First-principles data

According to r2SCAN+rVV10, t-phase Hf0.25Zr0.75O2 (P42/nmc) with 12.5% Ga (cation-site basis) and 3.12% compensating O vacancies (O-site basis) (stress-free, one quasi-random Zr21Hf7Ga4O62 cell) (remark: the tetragonal cell is distorted, and is tetragonal only on average) has an effective coordination number (ECN) of Ga of 4.3, a mean bond length of gallium atoms of 1.895 angstrom, an effective coordination number (ECN) of Zr of 6.6, a mean bond length of zirconium atoms of 2.145 angstrom, an effective coordination number (ECN) of Hf of 6.7 and a mean bond length of hafnium atoms of 2.134 angstrom.